Calculated properties

DFT (r2SCAN) predicts that La3Gd5O12 (space group #24) has a La a-axis RMS displacement at 298 K of 0.071 angstrom, a √⟨u_b²⟩ of La at 298 K of 0.072 angstrom, a r.m.s. amplitude of thermal vibration of La along the c-axis at T = 298 K of 0.073 angstrom, a Gd a-axis RMS displacement at 298 K of 0.067 angstrom, a √⟨u_b²⟩ of Gd at 298 K of 0.067 angstrom and a r.m.s. amplitude of thermal vibration of Gd along the c-axis at T = 298 K of 0.066 angstrom.
DFT (r2SCAN) gives Ti3P-type Ta3Si a r.m.s. amplitude of thermal vibration of Ta along the c-axis at T = 298 K of 0.057 angstrom, a root-mean-square displacement of tantalum perpendicular to the c axis at 298 K of 0.058 angstrom, a r.m.s. amplitude of thermal vibration of Si along the c-axis at T = 298 K of 0.061 angstrom and a root-mean-square displacement of silicon perpendicular to the c axis at 298 K of 0.062 angstrom.
DFT (r2SCAN) predicts that HgP2 (space group #33) has a Hg a-axis RMS displacement at 298 K of 0.125 angstrom, a √⟨u_b²⟩ of Hg at 298 K of 0.131 angstrom, a r.m.s. amplitude of thermal vibration of Hg along the c-axis at T = 298 K of 0.133 angstrom, a P a-axis RMS displacement at 298 K of 0.095 angstrom, a √⟨u_b²⟩ of P at 298 K of 0.092 angstrom and a r.m.s. amplitude of thermal vibration of P along the c-axis at T = 298 K of 0.092 angstrom.
DFT (r2SCAN) gives ZrCuGe2 (space group #129) a r.m.s. amplitude of thermal vibration of Zr along the c-axis at T = 298 K of 0.064 angstrom, a root-mean-square displacement of zirconium perpendicular to the c axis at 298 K of 0.064 angstrom, a r.m.s. amplitude of thermal vibration of Cu along the c-axis at T = 298 K of 0.084 angstrom, a root-mean-square displacement of copper perpendicular to the c axis at 298 K of 0.082 angstrom, a r.m.s. amplitude of thermal vibration of Ge along the c-axis at T = 298 K of 0.082 angstrom and a root-mean-square displacement of germanium perpendicular to the c axis at 298 K of 0.071 angstrom.
DFT (r2SCAN) predicts that AgAuTeS3 (space group #11) has an Ag a-axis RMS displacement at 298 K of 0.178 angstrom, a √⟨u_b²⟩ of Ag at 298 K of 0.168 angstrom, a r.m.s. amplitude of thermal vibration of Ag along the c-axis at T = 298 K of 0.115 angstrom, an Au a-axis RMS displacement at 298 K of 0.113 angstrom, a √⟨u_b²⟩ of Au at 298 K of 0.091 angstrom and a r.m.s. amplitude of thermal vibration of Au along the c-axis at T = 298 K of 0.097 angstrom.
r²SCAN+U predicts that CrWO4 (space group Cmmm) has an O a-axis RMS displacement at 298 K of 0.069 angstrom, a √⟨u_b²⟩ of O at 298 K of 0.069 angstrom and a r.m.s. amplitude of thermal vibration of O along the c-axis at T = 298 K of 0.062 angstrom.
r²SCAN+U predicts that Ni2FeTaO6 (space group R3) has a r.m.s. amplitude of thermal vibration of Ni along the c-axis at T = 298 K of 0.068 angstrom, a root-mean-square displacement of nickel perpendicular to the c axis at 298 K of 0.064 angstrom, a r.m.s. amplitude of thermal vibration of Fe along the c-axis at T = 298 K of 0.066 angstrom, a root-mean-square displacement of iron perpendicular to the c axis at 298 K of 0.063 angstrom, a r.m.s. amplitude of thermal vibration of Ta along the c-axis at T = 298 K of 0.056 angstrom and a root-mean-square displacement of tantalum perpendicular to the c axis at 298 K of 0.056 angstrom.
DFT (r2SCAN) gives ordered Rb0.375K0.625H (space group #166) a r.m.s. amplitude of thermal vibration of Rb along the c-axis at T = 298 K of 0.166 angstrom, a root-mean-square displacement of rubidium perpendicular to the c axis at 298 K of 0.165 angstrom, a r.m.s. amplitude of thermal vibration of K along the c-axis at T = 298 K of 0.166 angstrom, a root-mean-square displacement of potassium perpendicular to the c axis at 298 K of 0.167 angstrom, a r.m.s. amplitude of thermal vibration of H along the c-axis at T = 298 K of 0.208 angstrom and a root-mean-square displacement of hydrogen perpendicular to the c axis at 298 K of 0.209 angstrom.
DFT (r2SCAN) predicts that AgPtIrO6 (space group #163) has a r.m.s. amplitude of thermal vibration of O along the c-axis at T = 298 K of 0.104 angstrom and a root-mean-square displacement of oxygen perpendicular to the c axis at 298 K of 0.087 angstrom.
DFT (r2SCAN) gives Cu2CdSnSeS3 (space group Cm) a Sn a-axis RMS displacement at 298 K of 0.100 angstrom, a √⟨u_b²⟩ of Sn at 298 K of 0.097 angstrom, a r.m.s. amplitude of thermal vibration of Sn along the c-axis at T = 298 K of 0.098 angstrom, a Se a-axis RMS displacement at 298 K of 0.104 angstrom, a √⟨u_b²⟩ of Se at 298 K of 0.109 angstrom and a r.m.s. amplitude of thermal vibration of Se along the c-axis at T = 298 K of 0.109 angstrom.
r²SCAN+U gives Ba2Ni(OH)6 (space group #14) a Ba a-axis RMS displacement at 298 K of 0.110 angstrom, a √⟨u_b²⟩ of Ba at 298 K of 0.112 angstrom, a r.m.s. amplitude of thermal vibration of Ba along the c-axis at T = 298 K of 0.106 angstrom, a Ni a-axis RMS displacement at 298 K of 0.102 angstrom, a √⟨u_b²⟩ of Ni at 298 K of 0.103 angstrom and a r.m.s. amplitude of thermal vibration of Ni along the c-axis at T = 298 K of 0.097 angstrom.
r²SCAN+U gives YCrTiO5 (space group #55) a Ti a-axis RMS displacement at 298 K of 0.057 angstrom, a √⟨u_b²⟩ of Ti at 298 K of 0.060 angstrom, a r.m.s. amplitude of thermal vibration of Ti along the c-axis at T = 298 K of 0.057 angstrom, an O a-axis RMS displacement at 298 K of 0.083 angstrom, a √⟨u_b²⟩ of O at 298 K of 0.078 angstrom and a r.m.s. amplitude of thermal vibration of O along the c-axis at T = 298 K of 0.069 angstrom.
r²SCAN+U predicts that orthorhombic NdCoO3 has a Nd a-axis RMS displacement at 298 K of 0.067 angstrom, a √⟨u_b²⟩ of Nd at 298 K of 0.061 angstrom, a r.m.s. amplitude of thermal vibration of Nd along the c-axis at T = 298 K of 0.064 angstrom, a Co a-axis RMS displacement at 298 K of 0.050 angstrom, a √⟨u_b²⟩ of Co at 298 K of 0.050 angstrom and a r.m.s. amplitude of thermal vibration of Co along the c-axis at T = 298 K of 0.050 angstrom.
DFT (r2SCAN) predicts that Sr2CdZnO2S2 (space group #156) has a r.m.s. amplitude of thermal vibration of Sr along the c-axis at T = 298 K of 0.113 angstrom, a root-mean-square displacement of strontium perpendicular to the c axis at 298 K of 0.088 angstrom, a r.m.s. amplitude of thermal vibration of Cd along the c-axis at T = 298 K of 0.100 angstrom, a root-mean-square displacement of cadmium perpendicular to the c axis at 298 K of 0.116 angstrom, a r.m.s. amplitude of thermal vibration of Zn along the c-axis at T = 298 K of 0.092 angstrom and a root-mean-square displacement of zinc perpendicular to the c axis at 298 K of 0.111 angstrom.
DFT (r2SCAN) predicts that BaSbF7 (space group #2) has a F a-axis RMS displacement at 298 K of 0.142 angstrom, a √⟨u_b²⟩ of F at 298 K of 0.147 angstrom and a r.m.s. amplitude of thermal vibration of F along the c-axis at T = 298 K of 0.155 angstrom.
DFT (r2SCAN) predicts that Ti2ZnN MAX phase has a r.m.s. amplitude of thermal vibration of Ti along the c-axis at T = 298 K of 0.062 angstrom, a root-mean-square displacement of titanium perpendicular to the c axis at 298 K of 0.057 angstrom, a r.m.s. amplitude of thermal vibration of Zn along the c-axis at T = 298 K of 0.067 angstrom, a root-mean-square displacement of zinc perpendicular to the c axis at 298 K of 0.121 angstrom, a r.m.s. amplitude of thermal vibration of N along the c-axis at T = 298 K of 0.070 angstrom and a root-mean-square displacement of nitrogen perpendicular to the c axis at 298 K of 0.059 angstrom.